Computed values

Crystal, Symmetry, System, Functional, Remark, Result
(001)-oriented monoclinic CoRh2Ir8 surface, C2/m, 5.8-Å-thick slab, PBEsol, -, density of states within about 0.2 eV of the Fermi energy 1.666 states/eV per atom; maximum local spin moment 0.000 μ_B
Ag2Sn, -, "(100) film, about 7 Å thick", PBEsol, -, density of states within about 0.2 eV of the Fermi energy 0.388 states/eV per atom
(110)-oriented tetragonal Al4CuCo3 surface, P4/mmm, 6.0-Å-thick slab, r2SCAN+rVV10, -, density of states within about 0.2 eV of the Fermi energy 0.691 states/eV per atom
hexagonal FeNaH3, P6_3/mmc, -, r2SCAN, -, density of states within about 0.2 eV of the Fermi energy 0.327 states/eV per atom; spin polarization near the Fermi level -55.73 %; maximum local spin moment 2.093 μ_B
(001)-oriented monoclinic Al3GaW3Ge2 surface, C2, 13.3-Å-thick slab, r2SCAN+SOC, -, density of states within about 0.2 eV of the Fermi energy 0.403 states/eV per atom
RhV, -, "(001)-oriented film, ~13 Å thick, indexed on the ordered crystal's axes, outermost Rh replaced by Ir", r2SCAN, -, density of states within about 0.2 eV of the Fermi energy 0.942 states/eV per atom
(010)-oriented monoclinic In3Ni7 surface, C2/m, 3.8-Å-thick slab, HSE06, "doubtful: the average over energy may be far from the value at the Fermi level itself, and can even change the other way", density of states within about 0.2 eV of the Fermi energy 0.436 states/eV per atom
BiAgMg, -, "(110)-oriented film, around 12 Å in thickness", LDA, -, density of states within about 0.2 eV of the Fermi energy 0.238 states/eV per atom
(100)-oriented tetragonal ordered Sr0.5Ca0.5Si2 surface, I-4m2, 4.3-Å-thick slab, LDA, -, density of states within about 0.2 eV of the Fermi energy 0.632 states/eV per atom
(11-20)-oriented trigonal In3Pd2 surface, P-3m1, 9.1-Å-thick slab, WC, -, density of states within about 0.2 eV of the Fermi energy 0.399 states/eV per atom
(10-10)-oriented rhombohedral Sc2AsTe surface, R-3m, 11.3-Å-thick slab, PBEsol, -, density of states within about 0.2 eV of the Fermi energy 0.571 states/eV per atom
W5Mo4, -, "(100) film, about 9 Å thick, with Co for the outermost W", HSE06, -, density of states within about 0.2 eV of the Fermi energy 0.677 states/eV per atom